Calculated properties

According to HSE06 ΔSCF on r²SCAN+rVV10 geometries, a Si atom (bonded to 2 H and 2 Cl) of intact adsorbed SiH2Cl2 on bare amorphous Al2O3 substrate (coverage 0.90 × 10¹⁴ cm⁻²) (remark: not checked against measurements; one small patch, and a learned potential made the glass; at best metastable, as a reacted form is lower) has a core-level Si 2p3/2 binding-energy shift (relative to Si bonded to 2 H and 2 Cl in gaseous SiH2Cl2) of -0.01 eV.

According to DD-r²SCAN + one-dimensional multiphonon theory with HSE06 coupling, the (S_C–Ge_Si) defect complex in 4H-carborundum (hexagonal-site C plus hexagonal-site Si, spin moment 1 μB at q = +1, 0 μB at q = 0) (remark: the pair isn't bound at some charges; near or past the s-wave limit, so it only shows fast capture; such values missed their lab check badly, and real capture can be far faster) has a direct multiphonon capture cross-section at 300 K (electron capture at charge +1) of 1.7e-13 cm².

At the ωB97X-D3(BJ) level, the product complex of the gas-phase ligand exchange Al(CH3)F2 + Al(CH3)3 → Al(CH3)2F + Al(CH3)2F (multiplicity: singlet) shows a Al-F distance (bond that the reaction forms) of 1.84 Å and a Al-F Mayer bond order (bond that the reaction forms) of 0.56.

At the HSE06 at r²SCAN's lattice level, the (La_Zr–C_O) defect complex in monoclinic zirconium oxide (P21/c, monoclinic) (charge +3, at a 3-fold site of O, C1 symmetry, local vibrational mode: the 3rd highest of 3) (remark: its lab check passed, but had no case like this; the structure may be metastable in r2SCAN) shows a harmonic wavenumber of 872 cm-1.

According to RPBE on r²SCAN geometries, V solute in Mo3Al (Pm-3n, cubic) (chemical potentials bounded by the elemental phases or spontaneous vacancy formation, competing compounds not considered) (remark: the same calculation in r2SCAN missed its lab check; this route is in doubt) has an equilibrium activation energy of diffusion by Mo vacancies, from its most stable site (Mo-rich) of 6.13 eV and an equilibrium activation energy of diffusion by Mo vacancies, from its most stable site (Al-rich) of 5.82 eV.

At the r²SCAN+rVV10 level, the band of the symmetric C-H stretch of CH3 bonded to C (mixed with the symmetric C-H stretch of CH2 bonded to two C; one mode per cell) at the reacting site after the step O-H* + Si(nPr)Cl3 → O-Si(nPr)Cl2* + HCl on hydroxylated m-HfO2(-111) surface (OH coverage: 2.3 nm⁻² terminal, 2.3 nm⁻² bridging) (cell area 1.3 nm²) (remark: such values missed their lab check in r2SCAN+rVV10; the product may have lower forms) shows a harmonic wavenumber of 3009 cm-1, an anharmonic wavenumber (Morse estimate) of 2879 cm-1 and a harmonic wavenumber with D in place of H of 2162 cm-1.

At the r²SCAN ΔSCF on r²SCAN+rVV10 geometries level, a surface Ta atom (bonded to H and 10 Ta; level with the adsorbate-free surface's top heavy atom; one of 2 alike) beside reacted iPrOH (split into C3H7O (on Ta) and H (on Ta)) on pristine Ta(110) (coverage 0.81 × 10¹⁴ cm⁻²) (remark: other products may be lower) shows a core-level Ta 4f7/2 binding energy (from the Fermi level, calibrated to one measured line) of 22.02 eV, a core-level Ta 4f7/2 binding-energy shift (relative to the substrate's own line) of 0.45 eV, an initial-state part of the Ta 4f7/2 shift (relative to the substrate's own line) of 0.56 eV and a final-state (screening) part of the Ta 4f7/2 shift (relative to the substrate's own line) of -0.11 eV.

At the r²SCAN level, an extra Ge atom in OSG (SiCOH) with a methyl group on every Si (total cell charge 0, mean over cells of the lowest-energy site) (remark: not checked against measurements; the glass is a bond-switching model) shows a solution energy (against bulk Ge) of 1.96 eV and a solution energy (against a free Ge atom) of -1.92 eV.

According to ωB97M-V/SMD//B3LYP-D4 with no outer waters, aqueous [Pd(C2H6NO)(H2O)2]⁺ (square planar, singlet, ligand bound by 1 alcohol O and 1 amine N; ligand, in any protonation state: ethanolamine) has a Wiberg bond order from Pd to the ligand's alcohol O of 0.54, a Wiberg bond order from Pd to the ligand's amine N of 0.46 and a Wiberg bond order from Pd to water of 0.23.

According to B2GP-PLYP-D3(BJ)//ωB97X-D3(BJ), the gas-phase ion-pair formation e⁻ + Te(NH2)(NHtBu) → Te(NHtBu)⁺ + NH2⁻ + e⁻ (remark: not checked against measurements; a ground state's spin is unsure) has a thermochemical threshold energy at 0 K of 8.96 eV.

According to HSE06, the (Ni_i–Sn_Si) defect complex in c-elemental silicon (charge +1, spin 1/2, about Cs symmetry, nucleus: Ni with 5 Si at 2.26 to 2.38 Å and 1 Sn at 2.52 Å, part of the defect and with the most spin) (remark: transition-metal guests' couplings missed their lab check; sensitive to the k-mesh; the orbital term is left out, and may be large) has an axial ⁶¹Ni hyperfine coupling b (A∥ = a + 2b) of 44.6 MHz.

At the B3LYP-D4/C-PCM with no outer waters level, the [Hf(C2H5O2)(OH)(H2O)6]2+ cation in aqueous media (dodecahedral, singlet, ligand bound by 1 alcohol O, protonated at alcohol O; ligand, in any protonation state: ethylene glycol) shows a highest harmonic wavenumber of 3833 cm-1.

At the transition-state theory on r²SCAN+rVV10 level, one He atom in LaAlO3 glass (at one cell's bottleneck, in a ring of 2 Al, 2 La and 4 O atoms, centred 1.83 Å from the nearest atom of the undisturbed glass, closest contact He to O 2.09 Å) (remark: not checked against measurements; a learned potential made the glass; the top is approximate, as no saddle converged; uncertain by an order of magnitude or more; a real film may be far more permeable) shows a log10 of the permeability in mol/(m s Pa) (that cell's, dilute gas, 25 °C) of -38.0, a log10 of the permeability in mol/(m s Pa) (that cell's, dilute gas, 200 °C) of -29.0 and a log10 of the permeability in mol/(m s Pa) (that cell's, dilute gas, 400 °C) of -24.4.

According to a mean-field microkinetic model on rev-vdW-DF2 (worse than guessing on published processes), the Ru(cymene)(chd)/purge/H2/purge sequence for thermal ALD of Ru on Ru(10-11) (doses: 10 Pa for 2 s then 100 Pa for 10 s, with 5 s purges, chd: 1,3-cyclohexadiene, cymene: p-cymene) (remark: this model missed its lab check; the model has no sink for the precursor's carbon, so any that stays limits growth; no growth of Ru; that may be false, as this functional puts deposition too far uphill) has a net Ru growth per cycle (100 °C) of 0.00 atoms/nm².

According to HSE06 on r²SCAN geometries, an O atom (bonded to 1 In and 2 Ga; 3.85 Å from the defect) at an O vacancy holding one H (charge -1; as H on metal; the missing O was bonded to 1 In and 2 Ga; nearest metals Ga at 1.6 Å, In at 1.7 Å, Ga at 2.2 Å, Ga at 3.3 Å and In at 3.4 Å) in non-crystalline In-Ga oxide of metal composition In:Ga = 1:5 (remark: such values missed their lab check; a learned potential made the glass; metals trap two of the electrons, and in HSE06 such forms are almost never as stable as charge +1; includes a lasting rearrangement of the glass) has a quadrupole coupling C_Q of ¹⁷O of 5.60 MHz.

At the HISS level, N_O in anatase titania (I41/amd, tetragonal) (N↑ − N↓ equivalent to 0 μB at q = +5 and 1 μB at q = +4) (remark: it has rearranged away from the named sites; one charge is never the lowest (negative U); an unsure charge correction; such barriers missed their lab check, and real ones can be far lower) shows a Marcus capture barrier (electron capture at charge +5) of 0.00 eV.